Computed values

orthorhombic Bi2GeS2Te2 (space group #25), at 0.5 GPa by r2SCAN+D3(BJ) (remark: doubtful: the gap is so narrow that the bands may be crossed or inverted) => calculated smallest valence-to-conduction band gap at the same k-point 0.062 eV
cubic KO6PbTa2 (space group #225), +1% uniaxial strain along [110] by SevenNet-0 (machine-learned potential) => mean atomic volume 13.4 Å³/atom
Co2Ag2Ni (space group I4mm) by DFT (PBEsol) => density of states within about 0.2 eV of the Fermi energy 0.926 states/eV per atom, spin polarization around the Fermi energy -63.89 %, maximum atom-resolved spin moment 1.769 Bohr magnetons
trigonal Ag3NiPt4 (space group #156) by DFT (PBEsol) => mean atomic volume 15.1 Å³/atom